DFT results

Crystal & System & Theory & Remark & Result \\
\hline
Al-terminated RuAl(100) with an adlayer of PF₃ & 1.07 nm² cell & harmonic free energies on r2SCAN+rVV10//rev-vdW-DF2 & not checked against measurements; rough, and ignores reactions & θeq(300 °C, 10 Pa PF₃) 1.9 per nm²; θeq(400 °C, 10 Pa PF₃) 0.9 per nm² \\
layer of adsorbed PF₃ on Mo/Si-terminated tetragonal MoSi₂(110) & 1.25 nm² cell & harmonic free energies on RPBE//rev-vdW-DF2 & not checked against measurements; rough, and ignores reactions & θeq(200 °C, 10 Pa PF₃) 0.0 per nm²; θeq(300 °C, 10 Pa PF₃) 0.0 per nm²; θeq(400 °C, 10 Pa PF₃) 0.0 per nm² \\
NH₃* adlayer on HfSi(210) (Si termination, b < c < a) & 1.07 nm² cell & harmonic free energies on RPBE//rev-vdW-DF2 & not checked against measurements; rough, and ignores reactions & θeq(200 °C, 10 Pa NH₃) 0.0 per nm²; θeq(300 °C, 10 Pa NH₃) 0.0 per nm²; θeq(400 °C, 10 Pa NH₃) 0.0 per nm² \\